Relaxed structures from a DFT study of an ordered monolayer of the alcohol C18H38O (R-OH → RO* + ½ H2, R = octadecyl) on bare TiN(100)

They can include metastable forms, forms that only their symmetry keeps from distorting, and reference structures, such as a clean host or a free molecule. Many lattices were held, and may come from another functional. Learned potentials proposed many of the starting structures, and made any amorphous part.

A slab (36 C, 74 H, 20 N, 2 O and 20 Ti atoms), relaxed in rev-vdW-DF2 with the first 20 atoms held:
152
Lattice="0 10.77 0 -4.1423 -0.8285 0 0 0 48" pbc="T T F"
Ti -2.071 -0.414 1
N 0 0 1
N -2.485 1.657 1
Ti -0.414 2.071 1
Ti -2.9 3.728 1
N -0.828 4.142 1
N -3.314 5.799 1
Ti -1.243 6.213 1
Ti -3.728 7.87 1
N -1.657 8.285 1
N -2.071 -0.414 3.112
Ti 0 0 3.112
Ti -2.485 1.657 3.112
N -0.414 2.071 3.112
N -2.9 3.728 3.112
Ti -0.828 4.142 3.112
Ti -3.314 5.799 3.112
N -1.243 6.214 3.112
N -3.728 7.87 3.112
Ti -1.657 8.285 3.112
N -0.002 0.004 5.238
N -2.486 1.653 5.236
Ti -0.421 2.107 5.222
Ti -2.904 3.731 5.229
N -3.317 5.8 5.236
Ti -1.246 6.214 5.233
Ti -3.73 7.867 5.231
Ti -2.065 10.318 5.221
N -0.831 4.149 5.271
N -1.659 8.278 5.273
Ti -2.486 1.663 7.22
Ti -3.316 5.799 7.227
Ti -4.142 9.935 7.222
N -2.078 -0.4 7.34
N -0.412 2.056 7.341
N -2.896 3.727 7.34
N -1.248 6.215 7.327
N -3.728 7.873 7.344
Ti -0.832 4.137 7.581
Ti -1.664 8.295 7.6
O -0.716 4.094 9.406
O -1.595 8.364 9.424
H -2.958 2.756 10.071
H -0.208 -0.036 10.24
H -3.077 5.166 10.346
C -3.917 3.181 10.447
H -3.904 7.518 10.369
C -0.81 8.663 10.549
H -1.86 -0.24 10.876
C -0.827 10.14 10.946
C -3.67 4.556 11.056
H -0.166 3.318 11.221
H -0.511 5.876 11.162
H -1.197 8.07 11.404
H -3.565 0.67 12.331
H -1.961 4.07 12.311
C -2.971 4.51 12.414
H -2.324 6.574 12.388
H -3.447 8.972 12.449
C -0.297 10.287 12.375
H -1.147 1.481 12.737
C -0.19 0.945 12.904
H -0.964 9.711 13.048
H -3.533 3.834 13.087
C -2.872 5.889 13.065
H -3.89 6.315 13.158
C -3.984 0.147 14.394
H -2.918 2.029 14.439
H -1.184 5.475 14.361
C -2.207 5.891 14.439
H -1.574 7.961 14.398
H -3.071 -0.458 14.566
H -0.513 3.006 14.746
H -0.65 0.472 14.961
C -3.768 1.549 14.962
H -2.761 5.211 15.115
C -2.145 7.285 15.065
H -3.168 7.707 15.116
H -0.493 6.895 16.411
H -0.899 9.381 16.424
C -3.499 1.551 16.467
H -2.343 3.377 16.516
C -1.521 7.307 16.459
H -2.638 0.888 16.686
H -4.073 3.611 16.804
H -0.224 1.934 16.994
C -3.22 2.942 17.034
H -2.089 6.627 17.124
C -1.479 8.703 17.081
H -2.506 9.118 17.114
H -0.258 0.028 18.462
C -2.965 2.947 18.541
H -3.995 7.481 18.456
C -0.88 8.724 18.487
H -1.787 4.761 18.573
H -2.118 2.27 18.772
H -3.513 5.015 18.87
H -1.87 -0.236 19.14
H -3.845 2.523 19.064
C -2.666 4.338 19.099
H -1.462 8.045 19.141
C -0.843 10.118 19.112
H -3.761 0.605 20.518
H -3.369 8.888 20.495
C -0.253 10.133 20.522
C -2.402 4.347 20.605
H -1.235 6.17 20.626
H -1.553 3.673 20.832
H -2.959 6.411 20.947
H -3.278 3.921 21.132
C -0.217 0.753 21.157
H -1.241 1.175 21.175
C -2.104 5.739 21.162
H -0.84 9.451 21.17
H -2.764 -0.498 22.558
C -3.787 -0.073 22.575
H -3.137 1.992 22.586
C -1.823 5.741 22.664
H -0.684 7.582 22.693
H -0.96 5.078 22.875
H -2.408 7.791 23.034
H -0.246 0.076 23.211
C -3.745 1.314 23.217
H -0.625 2.572 23.228
H -2.685 5.296 23.198
C -1.541 7.131 23.233
H -2.164 0.872 24.627
C -3.184 1.306 24.638
H -2.508 3.363 24.671
C -1.244 7.12 24.732
H -0.145 8.984 24.775
H -0.367 6.471 24.926
H -1.868 9.152 25.139
H -3.796 0.629 25.266
C -3.135 2.689 25.288
H -0.008 3.961 25.282
H -2.094 6.651 25.267
C -0.985 8.507 25.318
H -1.586 2.224 26.719
C -2.597 2.672 26.719
H -1.901 4.739 26.77
C -0.667 8.486 26.814
H -3.746 9.561 26.874
H -3.914 7.03 26.984
H -1.332 -0.259 27.278
H -3.227 2.002 27.335
C -2.544 4.06 27.356
H -3.549 4.513 27.403
H -1.494 7.99 27.356
C -0.434 9.881 27.393
H -2.144 4.024 28.382
H -0.186 9.844 28.465

A slab (36 C, 74 H, 20 N, 2 O and 20 Ti atoms), relaxed in rev-vdW-DF2 with the first 20 atoms held:
152
Lattice="5.7992 3.3138 0 -3.3138 5.7992 0 0 0 48" pbc="T T F"
N 0 0 1
Ti -0.414 2.071 1
N 1.657 2.485 1
Ti 3.728 2.9 1
N -0.828 4.142 1
Ti 1.243 4.556 1
N 3.314 4.971 1
Ti -1.243 6.213 1
N 0.828 6.628 1
Ti 2.9 7.042 1
Ti 0 0 3.112
N -0.414 2.071 3.112
Ti 1.657 2.485 3.112
N 3.728 2.9 3.112
Ti -0.828 4.142 3.112
N 1.243 4.557 3.112
Ti 3.314 4.971 3.112
N -1.243 6.213 3.112
Ti 0.828 6.628 3.112
N 2.9 7.042 3.112
Ti -0.376 2.094 5.224
Ti 3.693 2.9 5.223
N 5.789 3.315 5.241
Ti 1.211 4.526 5.223
N 3.315 4.971 5.245
Ti -1.246 6.214 5.226
N 0.839 6.624 5.243
Ti 2.937 7.045 5.224
N 1.661 2.482 5.278
N -0.83 4.144 5.277
Ti 3.315 4.972 7.227
Ti -3.305 5.795 7.231
Ti 0.819 6.633 7.222
N 3.749 2.902 7.342
N -1.241 6.218 7.314
N 2.877 7.032 7.337
N -0.414 2.061 7.366
N 1.248 4.569 7.353
Ti 1.674 2.488 7.595
Ti -0.834 4.131 7.558
O 1.88 2.568 9.423
O -1.106 4.266 9.396
H -2.633 5.687 9.483
H 3.493 3.813 9.826
C -2.154 4.874 10.101
C 2.645 3.304 10.349
H 2.848 7.444 10.321
H 1.399 5.062 10.375
H 3.112 2.6 11.072
C 1.799 4.327 11.099
H -0.794 6.176 11.095
H 0.235 1.374 11.353
C -1.657 5.546 11.372
H 0.917 3.805 11.509
H 3.428 5.586 11.81
C 0.602 0.608 12.065
H -1.278 4.769 12.062
C 2.559 5.037 12.223
H 5.526 3.305 12.347
H 1.273 6.775 12.32
H 2.979 4.282 12.917
H 2.061 1.886 13.01
C 1.657 5.994 13.007
C 1.174 1.293 13.306
H -0.213 2.954 13.342
H 0.765 5.439 13.356
H 3.198 7.253 13.874
C 0.195 2.202 14.045
H -1.759 6.322 14.007
C 2.321 6.667 14.209
H 4.275 2.551 14.296
H -0.674 1.611 14.393
H 1.713 3.499 14.876
H 2.719 5.889 14.891
C 1.361 7.576 14.981
C 0.843 2.914 15.233
H -0.512 4.599 15.302
H 0.484 6.984 15.307
H 1.257 2.157 15.93
H -2.934 5.539 15.873
C -0.106 3.836 15.995
C 1.991 8.257 16.197
H -0.979 3.256 16.35
H 3.923 4.124 16.272
H 1.426 5.119 16.827
H 2.393 7.485 16.883
C 4.334 3.36 16.962
C 0.556 4.534 17.183
H 3.466 2.762 17.3
H -0.796 6.222 17.266
H 0.045 1.335 17.824
H 0.969 3.77 17.872
C -0.392 5.451 17.954
C 4.971 4.058 18.164
H 3.605 5.736 18.235
H -1.268 4.868 18.298
H 1.139 6.72 18.809
H 5.378 3.295 18.857
C 4.011 4.972 18.928
H 2.225 2.027 19.232
C 0.263 6.138 19.152
H 3.138 4.384 19.272
H -0.267 2.941 19.78
H 0.665 5.367 19.84
C -0.688 7.055 19.92
C -1.141 2.355 20.125
H 3.309 7.361 20.2
H -1.566 6.472 20.26
H -0.736 1.59 20.818
H 4.158 2.518 20.783
C 3.704 6.588 20.89
C 3.276 1.94 21.121
H 1.932 3.635 21.192
H 2.823 6.007 21.224
H -0.565 4.532 21.761
H 0.357 6.967 21.812
C 2.326 2.863 21.883
C -1.449 3.956 22.096
H 1.444 2.285 22.22
H -2.783 5.66 22.174
H -1.058 3.182 22.786
H 3.858 4.122 22.755
C -2.396 4.882 22.861
C 2.973 3.546 23.088
H 1.65 5.254 23.152
H 2.519 7.621 23.196
H -0.851 6.124 23.726
H 3.361 2.773 23.781
C 2.019 4.471 23.843
C -1.737 5.554 24.066
H 0.253 1.467 24.162
H 1.123 3.899 24.152
H -1.348 4.774 24.75
C 0.647 0.687 24.844
H 3.551 5.694 24.766
C 2.644 5.135 25.07
H 1.345 6.86 25.091
H 5.562 3.434 25.195
H 2.204 1.929 25.685
H 2.993 4.354 25.774
C 1.685 6.079 25.796
C 1.325 1.361 26.04
H 0.777 5.52 26.086
H -0.009 3.084 26.16
H -1.593 6.382 26.719
C 0.389 2.288 26.814
H 3.201 7.311 26.773
C 2.297 6.735 27.033
H -0.474 1.735 27.219
H 1.588 7.425 27.518
H 0.904 2.776 27.657
H 2.591 5.977 27.778

A slab (36 C, 74 H, 20 N, 2 O and 20 Ti atoms), relaxed in rev-vdW-DF2 with the first 20 atoms held:
152
Lattice="0 10.77 0 -4.1423 -0.8285 0 0 0 48" pbc="T T F"
Ti -2.071 -0.414 1
N 0 0 1
N -2.485 1.657 1
Ti -0.414 2.071 1
Ti -2.9 3.728 1
N -0.828 4.142 1
N -3.314 5.799 1
Ti -1.243 6.213 1
Ti -3.728 7.87 1
N -1.657 8.285 1
N -2.071 -0.414 3.112
Ti 0 0 3.112
Ti -2.485 1.657 3.112
N -0.414 2.071 3.112
N -2.9 3.728 3.112
Ti -0.828 4.142 3.112
Ti -3.314 5.799 3.112
N -1.243 6.214 3.112
N -3.728 7.87 3.112
Ti -1.657 8.285 3.112
N -2.485 1.661 5.236
Ti -0.407 2.035 5.222
Ti -2.905 3.766 5.221
N -0.826 4.138 5.237
Ti -1.24 6.217 5.231
Ti -3.726 7.868 5.234
N -1.654 8.285 5.236
Ti -2.067 10.353 5.229
N -3.312 5.806 5.273
N -4.14 9.934 5.271
Ti -2.485 1.65 7.219
Ti -0.829 4.15 7.223
Ti -1.655 8.284 7.227
N -2.075 -0.413 7.34
N -0.416 2.087 7.342
N -2.893 3.714 7.34
N -1.242 6.211 7.344
N -3.723 7.869 7.329
Ti -4.139 -0.822 7.585
Ti -3.307 5.789 7.605
O -0.111 0.061 9.408
O -3.372 5.723 9.427
H -2.005 0.613 10.06
H -0.623 4.236 10.303
C -1.048 0.195 10.449
H -1.047 6.635 10.398
H -1.888 8.982 10.409
C -0.003 6.303 10.572
H -3.122 3.606 10.96
C -0.009 4.836 11.007
C -1.302 9.614 11.106
H -0.648 0.913 11.195
H -0.321 9.126 11.239
H -3.734 6.085 11.404
H -3.019 10.148 12.331
H -1.43 2.738 12.407
C -0.562 4.726 12.43
H -1.555 5.215 12.475
H -2.689 7.647 12.467
C -2.014 9.702 12.455
H -3.861 1.945 12.863
C -0.681 3.309 12.99
H -4.05 4.489 13.102
C -2.132 8.336 13.131
H -1.453 10.388 13.119
H -1.121 7.899 13.234
H -3.82 8.791 14.416
H -2.132 1.425 14.525
C -1.073 3.311 14.47
H -3.446 6.302 14.494
C -2.8 8.367 14.504
H -1.992 3.917 14.602
H -0.406 1.292 14.89
H -0.284 3.831 15.049
C -1.301 1.922 15.064
H -1.857 6.558 15.221
C -2.876 6.986 15.154
H -2.241 9.054 15.168
H -0.002 5.749 16.53
C -3.513 6.991 16.543
H -0.394 8.239 16.478
H -2.774 0.123 16.614
C -1.617 1.949 16.56
H -2.485 2.615 16.74
H -1.052 -0.104 16.949
C -1.911 0.568 17.146
H -0.766 2.406 17.105
H -2.547 5.186 17.241
C -3.571 5.606 17.186
H -2.945 7.677 17.202
H -1.076 6.856 18.525
C -2.203 0.589 18.647
H -0.688 4.367 18.58
C -0.052 6.437 18.582
H -3.38 9.544 18.695
H -3.057 1.266 18.846
H -1.658 9.297 19.018
H -1.337 1.027 19.183
C -0.107 5.053 19.228
H -3.621 6.295 19.236
C -2.509 9.977 19.225
H -3.226 3.802 19.275
H -1.355 2.994 20.645
C -0.715 5.063 20.631
H -1.74 5.483 20.584
C -2.79 9.993 20.727
H -3.948 8.166 20.771
H -3.645 -0.103 20.934
H -2.226 7.938 21.108
H -1.922 -0.336 21.257
H -3.884 2.429 21.321
C -0.765 3.681 21.283
H -0.133 5.751 21.275
C -3.086 8.61 21.306
H -2.011 1.632 22.719
C -1.357 3.696 22.693
H -2.379 4.121 22.657
H -0.359 7.608 22.847
C -3.379 8.63 22.806
H -0.105 10.119 22.999
H -2.782 6.59 23.217
C -1.406 2.315 23.348
H -0.764 4.382 23.33
H -2.523 9.089 23.34
H -0.386 1.884 23.37
C -3.658 7.246 23.393
H -2.996 2.775 24.743
H -2.657 0.284 24.816
C -1.977 2.339 24.766
H -0.92 6.233 24.931
C -3.978 7.278 24.887
H -0.721 8.752 25.055
H -3.348 5.256 25.339
H -1.017 0.518 25.436
C -2.032 0.963 25.43
H -1.368 3.023 25.39
H -3.142 7.76 25.43
C -0.098 6.725 25.488
H -3.586 1.459 26.847
C -2.58 1 26.858
H -3.302 9.712 26.924
H -1.498 4.851 27.035
C -0.452 6.765 26.976
H -1.356 7.387 27.116
C -2.654 -0.383 27.507
H -1.946 1.667 27.473
H -3.923 3.925 27.489
H -3.784 6.446 27.53
C -0.688 5.376 27.569
H -1.656 9.922 27.563
H -3.058 -0.332 28.53
H -0.968 5.427 28.633

A slab (18 C, 37 H, 12 N, 1 O and 12 Ti atoms), relaxed in rev-vdW-DF2 with the first 12 atoms held:
80
Lattice="-3.3138 5.7992 0 -4.1423 -0.8285 0 0 0 48" pbc="T T F"
Ti -2.071 -0.414 1
N 0 0 1
Ti -4.557 1.243 1
N -2.485 1.657 1
N -4.971 3.314 1
Ti -2.9 3.728 1
N -2.071 -0.414 3.112
Ti 0 0 3.112
N -4.557 1.243 3.112
Ti -2.485 1.657 3.112
Ti -4.971 3.314 3.112
N -2.9 3.728 3.112
Ti -2.07 -0.414 5.237
Ti -4.546 1.199 5.231
N -2.485 1.664 5.24
N -4.968 3.305 5.242
Ti -2.906 3.767 5.23
N -7.455 4.969 5.281
Ti -2.481 1.65 7.238
Ti -4.972 3.318 7.23
N -5.389 5.381 7.348
N -4.556 1.257 7.355
N -2.893 3.714 7.359
Ti -7.454 4.97 7.589
O -0.108 0.002 9.423
H -2.544 1.44 9.789
H -5.101 5.002 10.332
C -1.044 0.018 10.47
H -5.203 1.349 10.464
C -1.783 1.351 10.597
H -3.956 2.978 11.446
H -3.818 5.62 11.417
C -2.479 1.47 11.953
H -3.217 0.651 12.063
H -2.429 3.628 12.051
C -3.163 2.812 12.201
H -1.726 1.304 12.748
H -5.237 4.433 13.194
C -3.755 2.909 13.609
H -4.493 2.094 13.753
H -3.685 5.064 13.759
C -4.419 4.249 13.918
H -2.953 2.722 14.35
H -3.146 0.063 14.925
C -4.971 4.347 15.34
H -1.586 0.706 15.451
H -5.704 3.532 15.509
C -2.317 -0.107 15.639
H -4.152 4.17 16.064
H -4.347 1.517 16.654
C -2.845 0.014 17.068
H -2.782 2.175 17.147
H -6.887 5 17.262
C -3.505 1.362 17.357
H -2.014 -0.148 17.782
H -5.545 2.971 18.397
C -4.011 1.496 18.793
H -3.978 3.659 18.841
H -4.724 0.676 19.01
C -4.684 2.838 19.08
H -3.165 1.354 19.494
H -6.721 4.427 20.15
C -5.154 2.982 20.527
H -5.157 5.146 20.557
H -1.704 2.98 20.772
C -5.843 4.314 20.817
H -4.287 2.862 21.206
H -4.574 0.075 21.92
H -3.018 0.825 22.294
C -6.286 4.46 22.272
H -2.816 4.448 22.535
C -3.681 -0.019 22.57
H -5.405 4.36 22.935
H -1.588 2.368 23.692
C -4.103 0.126 24.032
H -4.18 2.306 24.093
H -0.612 0.104 24.306
C -4.827 1.442 24.316
H -3.209 0.045 24.678
H -5.137 1.52 25.37

A slab (18 C, 37 H, 12 N, 1 O and 12 Ti atoms), relaxed in rev-vdW-DF2 with the first 12 atoms held:
80
Lattice="-3.3138 5.7992 0 -4.1423 -0.8285 0 0 0 48" pbc="T T F"
Ti -2.071 -0.414 1
N 0 0 1
Ti -4.557 1.243 1
N -2.485 1.657 1
N -4.971 3.314 1
Ti -2.9 3.728 1
N -2.071 -0.414 3.112
Ti 0 0 3.112
N -4.557 1.243 3.112
Ti -2.485 1.657 3.112
Ti -4.971 3.314 3.112
N -2.9 3.728 3.112
Ti -2.081 -0.369 5.23
Ti -4.559 1.244 5.239
N -4.974 3.323 5.243
Ti -2.893 3.685 5.229
N -3.314 5.791 5.24
N -2.487 1.659 5.281
Ti -4.143 -0.821 7.228
Ti -4.97 3.304 7.234
N -4.554 1.242 7.348
N -5.386 5.374 7.35
N -2.905 3.739 7.367
Ti -2.483 1.656 7.616
O -2.388 1.632 9.449
H -4.223 5.043 9.89
H -4.691 0.8 10.387
C -1.573 1.222 10.526
H -5.874 5.109 10.522
C -1.536 -0.3 10.684
H -1.979 1.669 11.456
H -3.759 3.049 11.478
H -5.425 3.185 12.045
C -4.343 5.054 12.054
C -4.394 3.539 12.242
H -3.309 5.416 12.213
H -1.64 -0.261 12.842
H -3.457 1.061 13.134
C -3.967 3.102 13.644
H -5.115 1.268 13.699
H -2.927 3.434 13.834
C -4.073 1.597 13.882
H -4.588 3.631 14.394
H -6.418 4.942 14.784
H -0.632 0.154 15.323
C -3.65 1.175 15.288
C -3.74 -0.331 15.524
H -2.613 1.517 15.48
H -4.278 1.701 16.034
H -6.082 3.02 16.434
C -6.645 5.048 16.934
H -3.616 4.021 16.955
H -2.299 -0.403 17.138
C -2.586 4.37 17.167
H -3.972 -0.231 17.674
H -1.619 1.923 18.097
H -3.302 2.095 18.597
C -6.333 3.124 18.582
C -2.275 2.447 18.819
H -5.303 3.474 18.796
H -2.839 4.475 19.314
H -1.313 0.006 19.784
C -1.896 2.039 20.242
H -3.005 0.18 20.257
C -1.982 0.535 20.492
H -5.012 1.564 20.465
H -2.555 2.567 20.96
H -4.333 3.906 21.497
C -1.624 0.14 21.924
H -6.036 4.073 21.93
H -0.603 0.498 22.161
C -5.021 4.437 22.184
H -2.297 0.668 22.628
H -4.074 2.006 23.207
C -4.691 4.055 23.627
H -5.777 2.163 23.679
C -4.764 2.549 23.875
H -3.681 4.429 23.879
H -5.387 4.581 24.308
H -4.499 2.291 24.913

A slab (18 C, 37 H, 12 N, 1 O and 12 Ti atoms), relaxed in rev-vdW-DF2 with the first 12 atoms held:
80
Lattice="-3.3138 5.7992 0 -4.1423 -0.8285 0 0 0 48" pbc="T T F"
Ti -2.071 -0.414 1
N 0 0 1
Ti -4.557 1.243 1
N -2.485 1.657 1
N -4.971 3.314 1
Ti -2.9 3.728 1
N -2.071 -0.414 3.112
Ti 0 0 3.112
N -4.557 1.243 3.112
Ti -2.485 1.657 3.112
Ti -4.971 3.314 3.112
N -2.9 3.728 3.112
Ti -2.07 -0.413 5.235
Ti -4.546 1.2 5.228
N -2.486 1.667 5.244
N -4.969 3.305 5.242
Ti -2.908 3.773 5.23
N -4.142 -0.828 5.278
Ti -2.483 1.651 7.234
Ti -4.973 3.318 7.231
N -2.073 -0.414 7.341
N -4.556 1.256 7.365
N -2.895 3.715 7.364
Ti -4.139 -0.826 7.59
O -3.391 5.717 9.423
H -5.111 4.779 10.076
H -3.572 3.893 10.377
C -4.046 4.901 10.373
H -4.981 0.958 11.15
H -2.376 1.019 11.586
C -3.961 5.52 11.762
C -1.308 1.094 11.875
H -7.04 4.769 12.052
H -4.429 4.821 12.481
H -5.578 2.914 12.77
H -2.934 2.937 13.248
C -1.188 1.658 13.291
C -1.856 3.015 13.492
H -4.258 0.909 13.559
H -1.619 0.934 14.01
H -6.107 4.81 14.444
C -5.83 2.717 14.917
H -3.443 4.814 14.942
H -4.75 2.798 15.15
C -6.503 4.066 15.163
H -2.09 2.802 15.633
H -3.267 0.88 16.094
H -0.606 0.896 16.603
C -6.313 4.591 16.586
C -3.665 0.146 16.822
H -5.231 4.668 16.809
H -6.714 3.853 17.309
H -3.74 2.769 17.743
C -3.471 0.681 18.24
H -5.22 1.956 18.255
H -2.388 0.759 18.459
C -4.137 2.036 18.473
H -3.869 -0.053 18.968
H -4.209 4.66 19.401
C -3.94 2.571 19.891
H -5.691 3.843 19.903
H -2.856 2.651 20.106
C -4.609 3.924 20.126
H -4.334 1.835 20.618
H -1.357 0.746 21.033
H -2.851 -0.054 21.522
C -4.424 4.461 21.546
C -1.772 0.021 21.761
H -3.342 4.538 21.774
H -4.834 3.734 22.274
H -1.838 2.638 22.584
H -3.331 1.874 23.12
C -1.605 0.577 23.175
C -2.252 1.952 23.347
H -0.527 0.641 23.422
H -2.041 -0.134 23.906
C -2.06 2.556 24.736
H -2.548 3.542 24.819
H -5.132 1.863 24.967
H -2.486 1.904 25.517

A slab (36 C, 74 H, 28 N, 2 O and 28 Ti atoms), relaxed in rev-vdW-DF2 with the first 28 atoms held:
168
Lattice="-5.7992 7.4561 0 -5.7992 -3.3138 0 0 0 48" pbc="T T F"
Ti -6.214 -1.243 1
N -4.142 -0.829 1
Ti -2.071 -0.414 1
N 0 0 1
N -6.628 0.828 1
Ti -4.557 1.243 1
N -2.485 1.657 1
N -9.113 2.485 1
Ti -7.042 2.9 1
N -4.971 3.314 1
Ti -2.9 3.728 1
Ti -9.527 4.556 1
N -7.456 4.971 1
Ti -5.385 5.385 1
N -6.214 -1.243 3.112
Ti -4.142 -0.829 3.112
N -2.071 -0.414 3.112
Ti 0 0 3.112
Ti -6.628 0.828 3.112
N -4.557 1.243 3.112
Ti -2.485 1.657 3.112
Ti -9.113 2.485 3.112
N -7.042 2.9 3.112
Ti -4.971 3.314 3.112
N -2.9 3.728 3.112
N -9.527 4.557 3.112
Ti -7.456 4.971 3.112
N -5.385 5.385 3.112
N -5.793 -3.307 5.244
Ti -6.217 -1.218 5.223
N -4.144 -0.828 5.236
Ti -2.07 -0.435 5.221
Ti -8.659 0.428 5.221
Ti -4.595 1.239 5.223
N -2.493 1.653 5.244
N -9.125 2.483 5.243
Ti -7.044 2.9 5.235
N -4.961 3.317 5.241
Ti -9.491 4.561 5.222
Ti -5.429 5.374 5.222
N -6.63 0.834 5.278
N -7.459 4.968 5.277
Ti -4.137 -0.829 7.229
Ti -2.48 1.674 7.226
Ti -9.098 2.486 7.233
Ti -4.984 3.312 7.225
Ti -5.808 7.444 7.227
N -4.546 1.252 7.343
N -5.379 5.391 7.34
N -6.21 -1.255 7.361
N -2.074 -0.401 7.366
N -7.04 2.894 7.357
N -2.911 3.729 7.364
N -9.541 4.553 7.358
Ti -6.617 0.81 7.612
Ti -7.463 4.982 7.61
O -7.41 4.929 9.444
O -6.536 0.654 9.454
H -3.844 0.079 9.668
H -4.709 4.836 9.769
H -5.931 -1.218 10.103
H -6.562 3.242 10.286
C -5.876 -0.149 10.412
C -6.681 4.327 10.493
C -4.418 0.272 10.599
H -4.397 1.372 10.736
C -5.314 4.984 10.684
H -5.456 6.078 10.782
H -1.692 -0.032 11.06
H -8.377 1.612 11.127
H -6.413 -0.065 11.378
H -7.27 4.418 11.428
H -3.639 -1.498 11.583
C -3.701 -0.407 11.765
H -4.422 3.348 11.783
C -4.547 4.443 11.885
C -2.294 0.163 11.969
C -8.973 1.779 12.046
H -2.367 1.266 12.06
H -9.099 2.877 12.137
H -11.166 4.273 12.54
H -6.245 1.84 12.553
H -4.291 -0.275 12.692
H -5.141 4.594 12.807
H -8.058 0.158 13.145
H -7.242 5.973 13.098
C -1.568 -0.387 13.198
C -8.206 1.251 13.258
C -0.203 0.261 13.438
C -6.853 1.924 13.475
H -6.134 -1.958 13.553
H -7.004 3.01 13.635
H -4.097 1.859 13.945
H -9.073 4.355 13.99
H -2.202 -0.238 14.095
H -8.824 1.374 14.169
H -5.949 0.249 14.504
H -5.149 6.071 14.559
C -6.076 1.34 14.653
C -11.069 3.853 14.664
C -4.706 1.984 14.862
C -9.697 4.491 14.895
H -4.018 -1.87 15.014
H -4.831 3.077 14.992
H -1.959 1.922 15.364
H -6.963 4.434 15.435
H -6.677 1.445 15.578
H -5.899 7.314 15.564
H -3.821 0.321 15.928
H -8.838 2.832 15.991
C -3.945 1.415 16.058
C -8.958 3.927 16.111
C -2.577 2.058 16.273
C -7.585 4.56 16.343
H -2.701 3.153 16.39
H -7.703 5.655 16.474
H -5.633 -1.324 16.804
H -4.844 4.466 16.875
H -4.557 1.538 16.973
H -9.582 4.062 17.016
H -1.71 0.404 17.369
H -6.735 2.887 17.423
C -1.83 1.5 17.484
C -6.844 3.982 17.55
C -6.258 -1.177 17.707
H -6.376 -0.081 17.814
C -5.466 4.603 17.781
H -5.573 5.699 17.907
H -3.522 -1.259 18.265
H -8.525 1.193 18.345
H -2.45 1.637 18.392
H -7.464 4.116 18.459
H -5.418 -2.83 18.82
C -5.528 -1.733 18.929
H -4.623 2.929 18.864
C -4.736 4.023 18.993
C -4.151 -1.11 19.164
C -9.161 1.333 19.241
H -4.259 -0.013 19.276
H -9.271 2.429 19.36
H -7.222 6.238 19.729
H -6.156 -1.584 19.828
H -6.434 1.243 19.834
H -5.366 4.155 19.894
H -2.537 2.979 20.346
H -9.134 4.678 20.273
C -3.433 -1.68 20.388
C -8.448 0.76 20.467
C -2.052 -1.073 20.63
C -7.077 1.382 20.725
H -2.148 0.023 20.756
H -7.189 2.478 20.847
H -5.103 6.275 21.21
H -4.062 -1.528 21.287
H -4.335 1.293 21.337
H -3.288 4.217 21.36
H -7.036 4.7 21.714
H -6.262 -0.287 21.83
C -7.136 5.795 21.847
C -6.371 0.807 21.954
C -5.758 6.412 22.087
C -5.001 1.435 22.205
H -0.04 0.041 22.267
H -5.089 2.521 22.376
H -7.769 5.934 22.742
H -7.016 0.949 22.841
H -5.253 5.964 22.957
H -4.503 0.996 23.085
